DFT results

Task: estimate the PBEsol result for the Al_Mg defect in tetragonal MgMoPt6 in P4/mmm (1-in-4 replacement).
Answer: density of states within about 0.4 eV of the Fermi energy 0.696 states/eV per atom

Q: What does GAM give for the neutral H_i defect in rhombohedral Al2AsSb in R-3m (28 atoms per supercell)?
A: The density of states within about 0.4 eV of the Fermi energy is 0.364 states/eV per atom.

Q: What does PBEsol give for the Si_C defect in orthorhombic Mo2C (dimolybdenum carbide) in Pbcn (1-in-8 replacement)?
A: The density of states within about 0.4 eV of the Fermi energy is 0.595 states/eV per atom.

Task: estimate the PBEsol result for a neutral Ge vacancy in A15 Mo3Ge in Pm-3n (32-atom cell).
Answer: density of states within about 0.4 eV of the Fermi energy 0.502 states/eV per atom

Q: What does MS-B86bl give for monoclinic AgAu2Pd3Sn6 in C2/m?
A: The density of states within about 0.4 eV of the Fermi energy is 0.345 states/eV per atom.

Q: What does PBEsol give for a neutral Ti-on-Sn antisite in Ti4SnC2Se in P-6m2 (32-atom cell)?
A: The density of states within about 0.4 eV of the Fermi energy is 0.528 states/eV per atom.

Q: What does PBEsol give for the neutral Va_Mn defect (site 3 of 3) in monoclinic Mn3O8Te in P2 (24 atoms per supercell)?
A: The density of states within about 0.4 eV of the Fermi energy is 0.249 states/eV per atom, the spin polarization near the Fermi level is 41.79 %, the net spin magnetisation per cell is 14.9 Bohr magnetons and the maximum spin magnetic moment on a single atom is 2.574 Bohr magnetons.

Q: What does PBEsol give for monoclinic CoO7P2 in C2?
A: The density of states within about 0.4 eV of the Fermi energy is 0.386 states/eV per atom, the spin polarization near the Fermi level is -56.82 % and the maximum spin magnetic moment on a single atom is 0.619 Bohr magnetons.

Task: estimate the r2SCAN result for the Si_As defect in trigonal AsCNbTa in P-3m1 (1-in-8 replacement).
Answer: density of states within about 0.4 eV of the Fermi energy 0.307 states/eV per atom

Q: What does HSE06 give for monoclinic AlBa4GaIr2 in Pm?
A: The density of states within about 0.4 eV of the Fermi energy is 0.784 states/eV per atom and the mixing energy relative to Ba2IrAl and Ba2IrGa in the R3m structure is -0.893 meV/atom.

Q: What does PBEsol give for ZrNb4CrC6 in P2/m (remark: not the ground state)?
A: The density of states within about 0.4 eV of the Fermi energy is 0.414 states/eV per atom, the spin polarization near the Fermi level is 13.06 % and the maximum spin magnetic moment on a single atom is 1.657 Bohr magnetons.

Task: estimate the r2SCAN+SOC result for the neutral Al_Ge defect in orthorhombic Al5Ge in Cmmm (36 atoms per supercell).
Answer: density of states within about 0.4 eV of the Fermi energy 0.384 states/eV per atom

Q: What does TM give for trigonal Co3HfZr2 in P-3m1?
A: The density of states within about 0.4 eV of the Fermi energy is 0.661 states/eV per atom, the spin polarization near the Fermi level is 54.80 % and the maximum spin magnetic moment on a single atom is 1.233 Bohr magnetons.

Q: What does PBEsol give for the neutral Ti_Ta defect (site 2 of 2) in rhombohedral C4NbTa2Ti in R3m (32 atoms per supercell)?
A: The density of states within about 0.4 eV of the Fermi energy is 0.325 states/eV per atom.

Task: estimate the HSE06 result for the neutral Va_Se defect (site 1 of 2) in trigonal NbS3SeW in P3m1 (48 atoms per supercell) (remark: doubtful: the cells may differ in a second way, such as a distortion that only some of them made, so their differences needn't come from the stated change).
Answer: density of states within about 0.4 eV of the Fermi energy 0.315 states/eV per atom

Q: What does BEEF-vdW give for the Zr_In defect (site 2 of 2) in rhombohedral In3Te4 in R-3m (1-in-12 replacement)?
A: The density of states within about 0.4 eV of the Fermi energy is 0.317 states/eV per atom.

Task: estimate the r2SCAN result for the neutral Va_Ga defect in trigonal Ga3Hf3Ta2 in P-31m (48 atoms per supercell).
Answer: density of states within about 0.4 eV of the Fermi energy 0.536 states/eV per atom

Q: What does r2SCAN give for a vanadium substitutional on Nb in tetragonal Cs2F5NaNbO in I4mm (1-in-4 replacement)?
A: The density of states within about 0.4 eV of the Fermi energy is 0.146 states/eV per atom and the maximum spin magnetic moment on a single atom is 0.837 Bohr magnetons.

Task: estimate the HSEsol result for S substituting for Se (next to 3 Pd) in PtPd2Te4Se2 in Cm (1 in 6) (remark: doubtful: the average over energy may be far from the value at the Fermi level itself, and can even change the other way).
Answer: density of states within about 0.4 eV of the Fermi energy 0.265 states/eV per atom

Q: What does PBEsol give for trigonal Al2Co3Hf in P-3m1?
A: The density of states within about 0.4 eV of the Fermi energy is 0.552 states/eV per atom, the spin polarization near the Fermi level is 25.62 % and the maximum spin magnetic moment on a single atom is 0.433 Bohr magnetons.

Q: What does r2SCAN give for the P_Se defect (site 3 of 3) in monoclinic AuSe5Y6 in C2/m (20% P substitution)?
A: The density of states within about 0.4 eV of the Fermi energy is 0.407 states/eV per atom.

Q: What does HSE06 give for hexagonal Ag3Pt in P-6m2?
A: The density of states within about 0.4 eV of the Fermi energy is 0.273 states/eV per atom.

Q: What does r2SCAN+rVV10 give for the Cu_Fe defect in orthorhombic FeNiO4Sn in Imma (1-in-4 replacement) (remark: doubtful: the average over energy may be far from the value at the Fermi level itself, and can even change the other way)?
A: The density of states within about 0.4 eV of the Fermi energy is 0.304 states/eV per atom.

Task: estimate the PBEsol result for As substituting for Sn in NiAs-type PtSn in P63/mmc (1 in 24).
Answer: density of states within about 0.4 eV of the Fermi energy 0.339 states/eV per atom

Task: estimate the PBEsol result for W substituting for Mo in FeMoO4 in F-43m (1 in 4).
Answer: density of states within about 0.4 eV of the Fermi energy 0.376 states/eV per atom, spin polarization near the Fermi level -100 %, net spin magnetisation per cell 16 Bohr magnetons and maximum spin magnetic moment on a single atom 3.274 Bohr magnetons

Task: estimate the HSE06 result for trigonal AlNdSi2 in P-3m1.
Answer: density of states within about 0.4 eV of the Fermi energy 0.274 states/eV per atom, spin polarization near the Fermi level 5.17 % and maximum spin magnetic moment on a single atom 3.045 Bohr magnetons

Task: estimate the r2SCAN result for orthorhombic CuMgY in Pbcm.
Answer: density of states within about 0.4 eV of the Fermi energy 0.636 states/eV per atom

Q: What does PBEsol give for tetragonal AsMn2PPt10 in I4/mmm?
A: The density of states within about 0.4 eV of the Fermi energy is 0.475 states/eV per atom, the spin polarization near the Fermi level is 38.16 %, the maximum spin magnetic moment on a single atom is 3.845 Bohr magnetons, the orbital contribution to the magnetic moment of the most magnetic element is 0.022 Bohr magnetons, the mixing energy relative to MnPt5P and MnPt5As in the P4/mmm structure is 7.251 meV/atom and the arithmetic mean of the Voigt and Reuss shear moduli is 81.19 GPa.

Q: What does r2SCAN give for the neutral Va_Rh defect in rhombohedral AuMg4PtRh2 in R-3m (32 atoms per supercell)?
A: The density of states within about 0.4 eV of the Fermi energy is 0.293 states/eV per atom.

Q: What does PBEsol give for the neutral Rh_i defect in trigonal RhTe2Y6 in P31m (27 atoms per supercell)?
A: The density of states within about 0.4 eV of the Fermi energy is 0.929 states/eV per atom.

Task: estimate the PBEsol result for Ga3Al4P6Sb in R3m.
Answer: density of states within about 0.4 eV of the Fermi energy 0.072 states/eV per atom

Q: What does PBEsol give for the Pt_In defect in rocksalt indium arsenide in Fm-3m (1-in-16 replacement)?
A: The density of states within about 0.4 eV of the Fermi energy is 0.492 states/eV per atom.